Calculated properties

At the r2SCAN+rVV10 with HSE06 band edges level, a S substitutional on Cl in Cs2GeCl6 [Fm-3m] shows a transition level above valence band (+3/+1) of 0.96 eV, a transition level below conduction band (+3/+1) of 2.50 eV, a transition level above valence band (+1/0) of 1.78 eV, a transition level below conduction band (+1/0) of 1.69 eV, a transition level above valence band (0/-1) of 2.68 eV and a transition level below conduction band (0/-1) of 0.79 eV. According to DFT-r2SCAN, the (110) surface of LiNbWO6 [P-421m] (ending in O over 2 O) has a surface energy of 0.81 J/m². According to DFT-r2SCAN, InNdBaO4(001) [P2_1/c] (outermost layer O, subsurface In) has an outer atoms move out from slab middle (O) of 0.11 Å. At the r2SCAN+rVV10 level, MnPt3O8 [R-3m] shows an exfoliation energy of 25.6 meV/Å², an exfoliation energy of 69 meV/atom and an exfoliation energy from a better stacking of 26.6 meV/Å². At the DFT-HSE06 level, an Al substitutional on Mg in ordered Mg0.5Cd0.5SiP2 [I-4] shows a transition level above valence band (+1/0) of 2.07 eV and a transition level below conduction band (+1/0) of 0.04 eV. At the r2SCAN with HSE06 band edges level, a Li vacancy in hexagonal Li3P (site 4f at 1/3 2/3 0.58, in the growth that favours it most) shows a formation energy with Fermi level in mid gap of 0.68 eV. At the DFT-HSE06 level, a Mg substitutional on Hf neighboring a Si substitutional on Hf in monoclinic HfO2 [P2_1/c] (remark: some electrons of Mg_Hf–Si_Hf(-4) may be the host's own; Mg_Hf–Si_Hf(-4) may not be converged; some electrons of Si_Hf(-2) may be the host's own) shows a binding energy (positive if they attract) (Mg_Hf(-2) + Si_Hf(-2) → Mg_Hf–Si_Hf(-4)) of -0.33 eV. According to DFT-r2SCAN, Sc4O(010) [Cmce] (outermost layer Sc, subsurface Sc and O) has a surface energy of 1.31 J/m². At the DFT-r2SCAN level, a Hf substitutional on Al neighboring a N substitutional on O in θ-Al2O3 [C2/m] (remark: the host may rearrange around Hf_Al–N_O(+3)) shows a binding energy (positive if they attract) (Hf_Al(+1) + N_O(+2) → Hf_Al–N_O(+3)) of -1.16 eV. At the DFT-r2SCAN level, a neutral Fe vacancy in FeBa3N3 [P6_3/m] (Fe-rich) shows a unrelaxed formation energy of 6.83 eV and a change of net moment of 2 μB. At the r2SCAN+rVV10 level, a random mixed crystal of Pb0.633Cr0.367Te [Fm-3m] shows a mean sizes of spin moments in atomic spheres (Cr) of 3.83 μB and a mean sizes of spin moments in atomic spheres (Te) of 0.09 μB. According to DFT-HSE06, the (01-11) surface of FeAl2F9 [P-3m1] (ending in half a plane of F over FeAl2F6, from the bulk band edges) has an electron affinity of 6.73 eV. At the r2SCAN with HSE06 band edges level, a N substitutional on Te in Sr2TeF2 [I4/mmm] shows a unpaired electrons (charge +2) of 1, a unpaired electrons (charge +1) of 0.00 and a unpaired electrons (charge -1) of 0.00. At the DFT-r2SCAN level, a random mixed crystal of ScPd2Sn0.5Al0.5 [Fm-3m] shows a volume of 16.7 Å³ per atom. At the r2SCAN+rVV10 level, the (001) surface of MgPSeS2 [C2/m] (ending in Se over 2 S) shows an outer atoms move out from slab middle (Se) of 0.03 Å. At the r2SCAN with HSE06 band edges level, an Ag vacancy in GaCd2AgS4 [I-42m] (remark: further charges may be stable) shows a transition level above valence band (0/-1) of 0.34 eV and a transition level below conduction band (0/-1) of 1.77 eV.